Calculated properties

r²SCAN run on Mg3BN3 (P63/mmc), interstitial Zn finished: volume occupied by a single inserted Zn atom = 15.7 Å^3, total magnetic moment of the cell with one extra Zn atom relative to the pristine cell = 0.00 μ_B